Calculated properties

Compound, Symmetry, Case, Functional, Remark, Result
AuLu2LiO2Te2, No. 115, -, r2SCAN, -, electron band mass 0.71 m_0
Al3InP3As, No. 25, -, TM, -, average volume per atom 22 Å^3/atom
Co3NiSi8 (cobalt nickel silicide), No. 221, -, r2SCAN, -, electron-phonon coupling constant λ 0.291; electron mean free path at 300 K 15.83 nm
InAl3Ga3P4Sb3, Cm, +1.5% biaxial strain in the (001) plane, HSE06, -, largest Ga–ligand distance in the first coordination shell 2.683 angstrom; εzz (z normal to the (001) plane) -1.109 %
intermetallic VCo3Ga2, No. 123, -, SOGGA, -, E_form -0.3 eV/atom
alpha-B, No. 166, +1.5% strain applied along the [11-20] axis, r2SCAN, without LO-TO splitting, highest phonon wavenumber at q = 0 (without LO–TO splitting) 1186 1/cm
BeCd4Se3Te2, Imm2, on the lattice of BeZn4Se3Te2, HSE06, -, computed direct band gap 1.909 eV
RbNa2TaSe4, I-42m, -, N12, -, E_form -0.9 eV/atom